Formula; Space group; System; measured; Method; Remark; Result
SnSSe; P63mc, hexagonal; -; -; r²SCAN+rVV10; -; calculated E_g^dir 1.181 eV
rock-salt VC; Fm-3m; (001) surface, 8.2 Å film; VC (Fm-3m): mean surface energy 1.35 J/m²; DFT-LDA; doubtful: it includes the strain energy of another functional's geometry; surface formation energy 1.71 J/m2
CdHgZnSe3; Imm2, orthorhombic; Bi replacing Hg, 1 out of 5; -; GGA-PBEsol; -; "lattice parameter along the a axis 4.184 Å; length of lattice vector b 4.205 Å; lattice parameter c 18.40 Å; average distance from the impurity site to the 4 nearest atoms 2.840 Å; lattice volume change on a per-atom basis 2.222 %"
ordered InSb0.5As0.5; P-4m2, tetragonal; (100) face, 15.9 Å thick film; -; GGA-PBE; -; ionisation energy 4.56 eV
ordered In0.25Sc0.75N; Pmm2, orthorhombic; Hg replacing Sc (site 3 of 3), +2% in-plane biaxial strain, (001)-oriented (hexagonal parent {10-10}), doping level 1 in 12; -; r2SCAN meta-GGA; -; substitution energy 7.49 eV
LaAu3; -; (0001)-oriented film, ~7 Å thick, outermost La replaced by Ag; -; GGA-PBEsol; -; "⟨d_NN⟩ 2.832 Å; thickness t measured between outermost atomic centres 4.342 Å; substituent–host nearest-neighbor distance in the film 2.779 Å"
Ti3W3Al2C4; P-3m1, trigonal; Hf replacing W (3-fold site), 16.7% Hf-doped; -; GGA-PBE; -; D(E) averaged from about 0.4 eV below to about 0.4 eV above E_F 0.384 states/eV per atom
TaNO; C2/m; (001) surface, 6.4 Å film; -; GGA-PBE; -; ionisation energy 6.00 eV
RuCoGeSi; P21, monoclinic; (100) face, 13.9 Å thick film; -; r2SCAN meta-GGA; doubtful; E_vac − E_F 4.36 eV
TaGe2; P6222; (0001) surface, 11.3 Å film; -; GGA-PBE; -; E_vac − E_F 4.35 eV
chalcopyrite silver aluminium diselenide; -; -; -; PET-MAD-S 1.6 (machine-learned potential); -; E_form -0.74 eV atom⁻¹
SnCSi4; Cm, monoclinic; -; -; GGA-PBEsol; -; E_form 0.43 eV atom⁻¹
Ge4Se3S; -; sheet; -; DFT-LDA; -; electron affinity (EA) 3.55 eV
LaPt4In; I-4m2, tetragonal; +1% biaxial strain in the (001) plane; -; GGA-PBE; -; D(E) averaged from about 0.4 eV below to about 0.4 eV above E_F 0.438 states/eV per atom
Cd6S5Te; P3m1, trigonal; Li replacing Cd (site 4 of 6), 4.17% Li-doped; -; GGA-PBEsol; doubtful: the moment doesn't fit the electron count, so bands are partly filled on this k-mesh; "calculated largest energy gap near the Fermi level 0.523 eV; calculated E_gap (HOMO-LUMO) 0.000 eV"
zinc monosulfide; P42/mnm, tetragonal; (001) face, 11.4 Å thick film; -; GGA-PBEsol; -; surface formation energy 0.55 J/m2
orthorhombic ZnSiN2; Pna21; -; -; GGA-PBEsol; -; V/N 10.3 Å3/atom
WNbS2Se2; P3m1; Bi substituting for Se (next to 3 Nb), 12.5% Bi; -; GFN1-xTB (tight binding); -; D(E) averaged from about 0.4 eV below to about 0.4 eV above E_F 0.516 states/eV per atom
Sc6In2GaN9; P-31m, trigonal; neutral N vacancy (site 2 of 3), 36 atoms per supercell, pure elements as reference; -; GGA-PBE; -; defect formation enthalpy ΔH_f 3.69 eV
PbSnS3; R3m, rhombohedral; In replacing Pb, ε_biaxial = +0.8%, strain plane (0001) in the ordered-cell basis, In doping level 14.3%; -; rev-vdW-DF2; -; D(E) averaged from about 0.4 eV below to about 0.4 eV above E_F 0.217 states/eV per atom
InGa2AsSb2; P3m1, trigonal; -; -; r2SCAN meta-GGA; -; "lattice parameter along the a axis 4.331 Å; lattice parameter c 10.67 Å"
Zr4CdAlC2; P-6m2, hexagonal; Sn replacing Al, -0.75% (0001) epitaxial strain, dopant fraction 1/4; -; GGA-PBE; -; substitution energy -0.79 eV
CaCdZn2O4; Amm2; -; -; GGA-PBEsol; -; B_0 104 GPa
Ga6Se3Te2S; -; isolated sheet; -; revPBE; doubtful; electron affinity (EA) 3.38 eV
Ag; R-3m; (0001) surface, 14.0 Å film; Ag (phase not stated): work function 4.26 eV (relatively uncertain value, photoemission); revPBE; -; E_vac − E_F 4.30 eV
diamond cubic Si; Fd-3m; (111) surface, 12.5 Å film, hydrogen-capped; -; DFT-LDA; -; ionisation energy 4.88 eV
Cs2NbSbO6; Fm-3m, cubic; -; -; rSCAN; doubtful: it includes the strain energy of another functional's geometry; E_form -1.97 eV atom⁻¹
Ti2HfCN2; P3m1, trigonal; P replacing N (next to 3 Hf and 3 Ti), 12.5% P-doped; -; GGA-PBE; -; D(E) averaged from about 0.4 eV below to about 0.4 eV above E_F 0.343 states/eV per atom
AuAg; R-3m, rhombohedral; -; Ag0.5Au0.5 (alloy, Fm-3m): formation enthalpy -0.95 kcal/mol (solid solution); GGA-PBE; -; E_form -0.03 eV atom⁻¹
CoCu2; -; (0001)-oriented film, approx. thickness: 13 Å, orientation: {111} (parent cubic basis), substitution: Au for outermost Cu; -; GGA-PBE; -; "D(E) averaged from about 0.2 eV below to about 0.2 eV above E_F 0.953 states/eV per atom; spin polarisation near the Fermi level -68.90 %; largest local magnetic moment (spin contribution) 1.797 μB"
ZrTi2C; P63/mmc, hexagonal; (11-20) face, 7.6 Å thick film; -; PET-OMAD-S (machine-learned potential); -; surface formation energy 2.40 J/m2
YGa3; P63/mmc, hexagonal; (0001) face, 4.5 Å thick film; -; GGA-PBEsol; -; "⟨d_NN⟩ 2.702 Å; slab thickness d between the centres of the outermost atoms 2.378 Å; minimum nearest-neighbour distance 2.645 Å"